Simulation summary

Compound, Method, Remark, Result
I41md NbP(101) on I-42m Cu2CdGeTe4(001), r2SCAN+rVV10 with HSE06 band edges, this method failed a lab check: a barrier's change between two metals on one substrate, electron barrier height 0.40 eV; hole barrier height 0.13 eV
antifluorite Ir2P(110)/tetragonal SnO2(110), r2SCAN+rVV10 with HSE06 band edges, this method failed a lab check: a barrier's change between two metals on one substrate, electron barrier height -0.04 eV; hole barrier height 2.89 eV
Pnma Cr3C(010) on P-6m2 InSe(0001), r2SCAN+rVV10 with HSE06 band edges, this method failed a lab check: a barrier's change between two metals on one substrate, electron barrier height 0.48 eV; hole barrier height 0.63 eV
cubic CoSi2(111)/palmierite-type Ba3P2O8(0001), r2SCAN+rVV10 with HSE06 band edges, this method failed a lab check: a barrier's change between two metals on one substrate, electron barrier height 5.96 eV; hole barrier height 1.10 eV
Y on GaN(10-10), r2SCAN with HSE06 band edges, this method failed its lab check, electron barrier height 0.44 eV; hole barrier height 2.71 eV
tetragonal TiAl(101)/monoclinic LaTaO4(001), r2SCAN+rVV10 with HSE06 band edges, this method failed a lab check: a barrier's change between two metals on one substrate, electron barrier height 1.05 eV; hole barrier height 3.95 eV
hexagonal NbSi2(10-10)/orthorhombic Sb2Se3(100), r2SCAN+rVV10 with HSE06 band edges, this method failed a lab check: a barrier's change between two metals on one substrate, electron barrier height 0.12 eV; hole barrier height 1.22 eV
film of Tl(0001) on fluorite-type CeO2(111), r2SCAN+rVV10 with HSE06 band edges, -, electron barrier height 0.85 eV